First-principles data

Cs₂PbO₃ (Cmc2₁, no. 36) by HSE06@PBE => calculated E_g (direct) 2.793 eV
Pb₃Hf₂S₇ (I4/mmm, no. 139) by r²SCANh => calculated E_g (direct) 2.053 eV
Mg₅ZnO₆ (C2/m, no. 12) by DFT (LDA) => calculated E_g (direct) 3.712 eV
wurtzite SiGe, -3% uniaxial strain along [11-20] by DFT-PBE => calculated E_g (direct) 0.358 eV